With v2-sregTM, we obtain for a two-dimensional crystal of AgBSe<sub>2</sub> (P-1, triclinic) (2 layers) a CBM depth below vacuum of 4.10 eV.

Calculations on a slab cut parallel to the (001) plane of PtPd<sub>8</sub>Sn<sub>2</sub> (about 12 Å thick (on the ordered crystal's own axes)) with HSE12s yield an electron work function of 4.84 eV.

With r²SCAN+rVV10, we obtain for TiNbZn<sub>6</sub> (P4/mmm, tetragonal) a D(E) averaged from about 0.4 eV below to about 0.4 eV above E<sub>F</sub> of 0.513 states/eV per atom.

Calculations on V<sub>5</sub>Ru<sub>6</sub>Zn (Cmmm, orthorhombic) with HISS yield a computed E<sub>g</sub> of 0.00 eV.

Experiment gives WS2 (C7, P63/mmc) a formation enthalpy of -259.4 kJ/mol, or -0.8962 eV/atom (298.15 K). Calculations on WS2 (Pmn21) with HSE06+D3(BJ) yield an E<sub>form</sub> of -0.80 eV/atom.

Calculations on a neutral Hg vacancy (site 2 of 2) in Cd4Hg2Se3Te3 (Pm) (24-atom cell) with DFT (PBEsol) yield a computed E<sub>gap</sub> (HOMO-LUMO) of 0.000 eV.

Calculations on the (100) facet of Zr<sub>3</sub>Cr<sub>2</sub>N<sub>5</sub> (C2/m, monoclinic) (17.5 Å film) with DFT (PBEsol) yield a surface energy of 2.25 J/m².

With vdW-DF2, we obtain for SrAg2GeSi (I4mm) a D(E) averaged from about 0.2 eV below to about 0.2 eV above E<sub>F</sub> of 0.305 states/eV per atom.

Calculations on neutral interstitial Li (Li<sub>i</sub>) in MgSc<sub>6</sub>HfN<sub>8</sub> (C2/m, monoclinic) (48-atom cell, from the pure elements) with DFT (PBEsol) yield a defect formation energy of 2.02 eV.

Calculations on a Ni-for-Ir substitution (NiIr) in Fe<sub>3</sub>Ir (P4/mmm, tetragonal) (1 in 8) with r2SCAN meta-GGA yield a lattice parameter a of 4.160 Å, a unit-cell parameter c of 2.916 Å, a mean dopant–neighbour distance over the 8 closest atoms of 2.509 Å and a per-atom volume change ΔV/V<sub>0</sub> of -0.926 %.

With WC, we obtain for the (010) facet of Pb<sub>3</sub>S<sub>2</sub>Se (P2<sub>1</sub>/m, monoclinic) (8.4 Å film) (remark: doubtful: it includes the strain energy of another functional's geometry) a surface energy of 0.46 J/m².

With HSE06 hybrid DFT, we obtain for the (110) surface of Zn2SnO4 (Cmmm) (14.4 Å film) a computed E<sub>g</sub> (direct) of 2.999 eV.